Computed values

Formula, Space group, Functional, Result
In7Sn2, P-31m, DFT-r2SCAN, resistivity times mean free path along worst axis 8.48 ×10⁻¹⁶ Ω m²
Y5Pt2Ge5, C2/m, DFT-r2SCAN, resistivity times mean free path along worst axis 74.0 ×10⁻¹⁶ Ω m²
ordered Ba0.5Sr0.5CuGe, P-3m1, DFT-r2SCAN, resistivity times mean free path along worst axis 64.9 ×10⁻¹⁶ Ω m²
LaMn4S8, R-3m, DFT-r2SCAN, resistivity times mean free path along worst axis 87.1 ×10⁻¹⁶ Ω m²; spin polarisation of current 82 %